With ωB97X-D3(BJ), we obtain for the transition state of the gas-phase protolysis Ta(CH3O)(CH3)3Cl + CH3OH → Ta(CH3O)2(CH3)3 + HCl (singlet path) an absolute frequency of the imaginary mode of 538 cm^-1 and a Σq_Hirshfeld (atoms of reactant 1) of -0.07 e. Calculations on gaseous In(allyl)Me2⁻ (doublet, anion of: (allyl)dimethylindium) with ωB97X-D3(BJ) yield a Hirshfeld charge on In of 0.13 e, a Hirshfeld charge on the C3H5 (allyl) ligand of -0.44 e, a Hirshfeld charge on each CH3 ligand of -0.34 e, a spin population (Hirshfeld) of the indium atom of 0.72, a Hirshfeld spin density on the allyl ligand of 0.10 and an unpaired spin population on each methyl ligand from Hirshfeld analysis of 0.09. Calculations on a Si atom (bonded to 3 O at 1.60 to 1.72 Å and 1 N at 1.73 Å; 1.5 Å from the defect's centre; 1.0 Å into the amorphous SiO2 from the interface at the N face (000-1) of GaN) at an O vacancy (charge +2; 1.7 Å into the amorphous SiO2 from the interface at the N face (000-1) of GaN) in a stack of SiO2/GaN (polar faces) with PBEsol ΔSCF on HSE06 geometries (remark: atoms' shifts narrowly missed their lab check; one small model of the interface; atoms move off their sites; the frozen core made Si's shifts 12% too large in test molecules) yield a Si 2p core-electron binding energy shift (ΔCEBE), zeroed at the interior average of the amorphous SiO2 film without the defect of 1.27 eV, a Si 2p core-level shift in the initial-state approximation, relative to the average for atoms inside the amorphous SiO2 in the absence of the defect of 1.94 eV and a final-state term in ΔEB(Si 2p), taking the interior mean of the defect-free amorphous SiO2 as zero of -0.67 eV. With r2SCAN molecular dynamics, we obtain for the recoil ejection of OH from the surface of a-HfO2 (6.7 OH/nm²) (entire OH fragment knocked perpendicularly away from the surface, initially held by 2 O–Hf bonds with its O atom 1.41 Å lower than the highest atom, lateral cell area 1.19 nm², 0 K) (remark: not checked against measurements; a learned potential made the glass; the threshold for a recoil of one of its atoms alone could be quite different) a critical recoil energy of 7.86 eV and a recoil threshold energy normalised by the frozen-atom removal energy of 1.22. With DD-RSH-CAM, we obtain for substitutional Ba on the Ga site in GaP (remark: this method missed its lab check on levels) an emission linewidth at 300 K for electron capture by the 0 charge state of 0.31 eV. Calculations on a surface Ta atom (bonded to 5 N, and to S of the adsorbate; 0.7 Å below the adsorbate-free surface's top heavy atom) beside intact adsorbed thiophene on TaN(100) (cubic, clean, distorted) (surface concentration Γ = 0.65 nm⁻²) with r2SCAN on r2SCAN+rVV10 geometries (remark: the thin slab distorts; the surface is metastable, as it has a lower form) yield a ground-state q_Bader(Ta) of 1.90 e and a QTAIM charge of Ta in the presence of the core hole, including the hole's charge of 1.38 e. Calculations on surface-bound Ni(PF3)2 on aluminum-terminated Ni2Al3(10-11) with r2SCAN+rVV10//rev-vdW-DF2 (remark: the same calculation in rev-vdW-DF2 missed its lab check) yield a formation energy taking Ni(s), HF(g), PH3(g) and H2(g) as the reference states of -6.52 eV. With r2SCAN+rVV10, we obtain for a gain peak (mostly the antisymmetric deformation of CH3 bonded to C) in the infrared difference spectrum (after less before, reacting groups only, field normal to the surface, 20 cm-1 line width) of the step O-HfCl3* + iPrOH → O-HfCl2(OiPr)* + HCl (earlier: HfCl4 binds at O-H and loses Cl as HCl) on α-cristobalite SiO2(101) with 4.9 single silanols per nm² (1.6 nm² cell) (remark: such values missed their lab check in r2SCAN+rVV10; the product may have lower forms) a wave number (harmonic) of 1477 cm^-1. With r2SCAN+rVV10, we obtain for a top Fe atom (originally bonded to 5 F) carrying 1 hfac (the surface has 1 F fewer) on 5-coordinated surface site of FeF3 (01-12) (cell area 1.33 nm²) a q_Bader(Fe) of 2.08 e, a total Bader charge of the ligands of -0.54 e, a displacement of the Fe atom toward the vacuum of 0.18 angstrom, a length of the shortest bond between Fe and a surface atom of 1.91 angstrom and a number of surface bonds retained by the Fe atom of 5. Calculations on the aqueous reaction Si(OH)3-NHSiH3 + H3PO4 + H3O⁺ (Si–N cleavage, silicon nitride cluster model) (3 extra explicit H2O, [preassociated etchant] = 1 M, associative mechanism) with LC-ωPBE-D3(BJ)/SMD//B3LYP-D4 (remark: this method missed its lab check; the change with temperature is unreliable; ωB97M-V's Si-N barriers are far below those from measured etch rates) yield a common logarithm of the transition-state theory (TST) rate per bond per second with 1 molar pre-associated etchant at 80 °C of 5.1 and a common logarithm of the transition-state theory (TST) rate per bond per second with 1 molar pre-associated etchant at 160 °C of 4.4. With DFT-PBEsol, we obtain for rutile TiO2 with 1 Ti replaced by Y and 1 interstitial lithium in a supercell of 16 formula units (space group P1, lowest-energy configuration sampled, fully relaxed at zero pressure, a ≤ b in the parent rutile frame) (remark: not checked against measurements; the rutile cell can't hold a distortion that may lower it) a unit cell parameter a of 4.623 angstrom, a unit-cell dimension b of 4.672 angstrom, a cell parameter along the c axis of 2.972 angstrom, a V_cell/Z of 32.09 Å3 and a largest departure of a unit-cell angle from 90° of 0.6 degrees. With r2SCAN+rVV10, we obtain for a single adatom of Co on Mo(110) with one quarter of its top-layer sites taken by Ru (remark: functionals disagree on its spin; the added element's arrangement is assumed) a dTS(ad–Mo), shortest, lowest-barrier hop of 2.38 angstrom, a hTS of the easiest hop (zero at the clean surface's outermost atom) of 1.87 angstrom, a q_Bader at the saddle point of the easiest hop of -0.14 e and an abs(μ_spin) on the adatom (Hirshfeld, easiest-hop saddle) of 1.99 μB.